First-principles data

Crystal & Space group & Case & Functional & Remark & Result \\
\hline
Mg$_{3}$Au & P6$_{3}$/mmc, hexagonal & Hg at the Au position, 1 in 8 & DFT (PBE) & - & near-Fermi-level density of states (DOS, window half-width ≈ 0.4 eV) 0.295 states/eV per atom \\
SrAl$_{2}$Si$_{2}$ & P$\bar{3}$m1, trigonal & neutral Sr self-interstitial, 30-atom cell & DFT (PBE) & - & near-Fermi-level density of states (DOS, window half-width ≈ 0.4 eV) 0.194 states/eV per atom \\
Pt$_{4}$SSe$_{7}$ & Pm, monoclinic & As at the Se position (site 5 of 5), 14.3% As & r²SCAN+rVV10 & - & near-Fermi-level density of states (DOS, window half-width ≈ 0.4 eV) 0.201 states/eV per atom \\
Cd$_{3}$MgSe$_{4}$ & R$\bar{3}$m, rhombohedral & - & DFT (PBEsol) & - & near-Fermi-level density of states (DOS, window half-width ≈ 0.4 eV) 0.252 states/eV per atom \\
VZn$_{3}$ & Pm$\bar{3}$m, cubic & - & DFT (PBEsol) & - & near-Fermi-level density of states (DOS, window half-width ≈ 0.4 eV) 0.515 states/eV per atom \\
Pt$_{3}$CuAl$_{8}$ & Cmmm, orthorhombic & - & DFT (PBE) & - & near-Fermi-level density of states (DOS, window half-width ≈ 0.4 eV) 0.369 states/eV per atom \\
MoSi2-type Hf2Cu & I4/mmm & neutral Hf vacancy, under -1% of biaxial strain in the (001) plane, 27-atom cell & DFT (PBEsol) & - & near-Fermi-level density of states (DOS, window half-width ≈ 0.4 eV) 0.700 states/eV per atom \\
SnSi2 & Cm & P substituting for Si (site 6 of 8), 6.25% P & r2SCAN meta-GGA & - & near-Fermi-level density of states (DOS, window half-width ≈ 0.4 eV) 0.138 states/eV per atom \\
Co$_{2}$ZrSi$_{2}$ & I4/mmm, tetragonal & Fe at the Co position, 25% Fe & DFT (PBE) & - & near-Fermi-level density of states (DOS, window half-width ≈ 0.4 eV) 0.604 states/eV per atom \\
Hf$_{6}$ZrTiN$_{8}$ & Fm$\bar{3}$m, cubic & - & DFT (PBE) & - & near-Fermi-level density of states (DOS, window half-width ≈ 0.4 eV) 0.331 states/eV per atom; mixing energy relative to Hf$_{3}$ZrN$_{4}$ and Hf$_{3}$TiN$_{4}$ in the Pm$\bar{3}$m structure -1.280 meV/atom \\
IrCuAl$_{4}$ & R$\bar{3}$m, rhombohedral & Pt at the Ir position, 1 in 4 & r2SCAN meta-GGA & - & near-Fermi-level density of states (DOS, window half-width ≈ 0.4 eV) 0.351 states/eV per atom \\
InGaSbBi & R3m, rhombohedral & neutral In-site vacancy, 28-atom cell & RPBE & - & near-Fermi-level density of states (DOS, window half-width ≈ 0.4 eV) 0.340 states/eV per atom \\
sodium iron arsenide & P4/nmm, tetragonal & - & rev-vdW-DF2 & - & near-Fermi-level density of states (DOS, window half-width ≈ 0.4 eV) 0.594 states/eV per atom \\
BaSrRu$_{2}$O$_{6}$ & Amm2, orthorhombic & Cl at the O position (site 2 of 4), 1 in 18 & DFT (PBE) & - & near-Fermi-level density of states (DOS, window half-width ≈ 0.4 eV) 0.569 states/eV per atom; spin polarisation in the vicinity of the Fermi level -7.10 %; maximum local spin moment 0.598 μB \\
NaCl-type yttrium monosulfide & - & - & SCAN & - & near-Fermi-level density of states (DOS, window half-width ≈ 0.4 eV) 0.423 states/eV per atom \\
Ta$_{2}$NbN$_{3}$ & P$\bar{6}$2m, hexagonal & W at the Nb position, 1 in 6 & DFT (PBE) & - & near-Fermi-level density of states (DOS, window half-width ≈ 0.4 eV) 0.152 states/eV per atom \\
Zr2Au & I4/mmm & - & r2SCAN meta-GGA & doubtful: the average over energy may be far from the value at the Fermi level itself, and can even change the other way & near-Fermi-level density of states (DOS, window half-width ≈ 0.4 eV) 0.585 states/eV per atom \\
TaNbCN & P3m1, trigonal & neutral Nb-site vacancy, 36-atom cell & DFT (PBE) & - & near-Fermi-level density of states (DOS, window half-width ≈ 0.4 eV) 0.502 states/eV per atom \\
Ta$_{5}$As$_{4}$ & I4/m, tetragonal & - & DFT (PBEsol) & - & near-Fermi-level density of states (DOS, window half-width ≈ 0.4 eV) 0.361 states/eV per atom \\
PbSiGe$_{2}$ & P$\bar{4}$m2, tetragonal & - & DFT (PBE) & - & near-Fermi-level density of states (DOS, window half-width ≈ 0.4 eV) 0.099 states/eV per atom \\
Ta$_{3}$In & Fm$\bar{3}$m, cubic & - & DFT (PBE) & - & near-Fermi-level density of states (DOS, window half-width ≈ 0.4 eV) 0.806 states/eV per atom; isotropically averaged Drude plasma energy 2.349 eV; product of resistivity and electron mean free path, averaged over directions 27.11 10⁻¹⁶ Ω m² \\
MgCu2-type CaAl$_{2}$ & - & neutral antisite Al on the Ca sublattice, 24-atom cell & DFT (PBE) & - & near-Fermi-level density of states (DOS, window half-width ≈ 0.4 eV) 0.508 states/eV per atom \\
Si$_{3}$CGe$_{2}$ & P3m1, trigonal & Sb at the Si position (next to 1 C), 1 in 12 & DFT (PBEsol) & - & near-Fermi-level density of states (DOS, window half-width ≈ 0.4 eV) 0.173 states/eV per atom \\
W$_{2}$MoSi$_{6}$ & Fmmm, orthorhombic & neutral Si-site vacancy (next to 1 Mo, 5 Si and 4 W), 27-atom cell & DFT (PBE) & - & near-Fermi-level density of states (DOS, window half-width ≈ 0.4 eV) 0.353 states/eV per atom \\